DFT results

With mBJ, we obtain for cubic Au4 Cs3 Na1 (Pm$\bar{3}$m) a hole effective mass (harmonic mean over directions) of 0.610 m_0.

Calculations on KRbNa2Se2 (P4mm) with DFT (PBEsol) yield a V/N of 29 Å^3/atom.

Calculations on tetragonal Ag1 Cl4 In1 (I$\bar{4}$) (P = 3 GPa) with DFT (PBEsol) yield a V/N of 24 Å^3/atom.

With r2SCAN meta-GGA, we obtain for Si3C (Imm2) (-4.5% biaxial strain in the (001) plane) an a of 3.261 Å, a cell parameter along the b axis of 11.00 Å, a cell parameter along the c axis of 6.254 Å, a crystal density of 2.852 g cm⁻³, a nearest-neighbor distance averaged over all atoms of 1.952 Å and a minimum distance from Si to its nearest neighbors of 1.968 Å.

Calculations on triclinic Pt5 Si1 (P$\bar{1}$) with r2SCAN meta-GGA yield a V/N of 15 Å^3/atom.

With DFT (PBEsol), we obtain for monoclinic O8 P2 Sr1 Ta1 (C2/m) (+1% isotropic strain within the (001) plane) an a of 8.323 Å, a cell parameter along the b axis of 5.376 Å, a cell parameter along the c axis of 7.316 Å, a crystal density of 4.656 g cm⁻³, a nearest-neighbor distance averaged over all atoms of 1.661 Å and a minimum distance from P to its nearest neighbors of 1.508 Å.

Calculations on AgInGeO4 (I-4) with r2SCAN meta-GGA yield a crystal density of 5.197 g cm⁻³, a nearest-neighbor distance averaged over all atoms of 1.885 Å, an a of 5.429 Å, a cell parameter along the c axis of 7.790 Å and an avg. NN distance at the In site (4 neighbors) of 2.051 Å.

Calculations on Cu3AgCl4 (I-42m) (-1.6% biaxial strain in the (001) plane) with HSE06 hybrid DFT yield an a of 5.522 Å, a cell parameter along the c axis of 11.39 Å, a crystal density of 4.210 g cm⁻³, a nearest-neighbor distance averaged over all atoms of 2.391 Å, a minimum distance from Cu to its nearest neighbors of 2.360 Å and a largest Cu–ligand distance in the first coordination shell of 2.364 Å.